Simulation summary

CaPbGa4O8 [Imm2] was studied in r²SCAN, where its electron occupation of the 4p subshell per gallium atom equals 0.8, its gallium 4p band centre (filled states only, valence band top at zero) equals -3.09 eV, its electron occupation of the 2p subshell per oxygen atom equals 5.0 and its oxygen 2p band centre (filled states only, valence band top at zero) equals -1.87 eV.
Y2In3SnTe6 [C2/m] was studied in r2SCAN+rVV10, where its electron occupation of the 5p subshell per tin atom equals 1.9, its electron occupation of the 5s subshell per tellurium atom equals 1.7, its tellurium 5s band centre (filled states only, Fermi level at zero) equals -11.17 eV, its electron occupation of the 5p subshell per tellurium atom equals 4.4 and its tellurium 5p band centre (filled states only, Fermi level at zero) equals -2.69 eV.
Within r²SCAN, PuZn2P2 [P-3m1] is found to have an electron occupation of the 6d subshell per plutonium atom of 2.4, an electron occupation of the 5f subshell per plutonium atom of 5.6, a plutonium 5f band centre (filled states only, Fermi level at zero) of -1.01 eV, an electron occupation of the 3d subshell per zinc atom of 10, a zinc 3d band centre (filled states only, Fermi level at zero) of -8.37 eV and an electron occupation of the 3p subshell per phosphorus atom of 4.2.
Within r2SCAN+U, V4OF11 [P1] is found to have an electron occupation of the 3d subshell per vanadium atom of 2.9, a vanadium 3d band centre (filled states only, valence band top at zero) of -2.93 eV, an electron occupation of the 2p subshell per oxygen atom of 4.6, an oxygen 2p band centre (filled states only, valence band top at zero) of -4.02 eV, an electron occupation of the 2p subshell per fluorine atom of 5.6 and a fluorine 2p band centre (filled states only, valence band top at zero) of -5.13 eV.